First-principles data

crystal & space group & method & density of states within about 0.4 eV of the Fermi level [states/eV per atom] \\
\hline
YNi2B2C & I4/mmm & GGA-PBEsol & 0.407 \\